Computed values

Crystal; Symmetry; Case; Theory; Result
Yb₂SO; P4/mmm; biaxial ε∥ = -2%, (001) plane; MACE-MPA-0+D3(BJ) (machine-learned potential); "energy relative to the unstrained cell 12.37 meV/atom; mean in-plane stress, positive in tension -5.793 GPa"
AuCoSn2; R3; -; LAK; density of states within about 0.4 eV of the Fermi level 0.496 states/eV per atom
CoNiSi₄; C2/m; biaxial ε∥ = -0.75%, (001) plane; PBEsol; volume 12.5 Å³/atom
AgAlAs₂P₂; C2; -; r²SCAN; hole mass (harmonic mean over directions) 0.546 m_e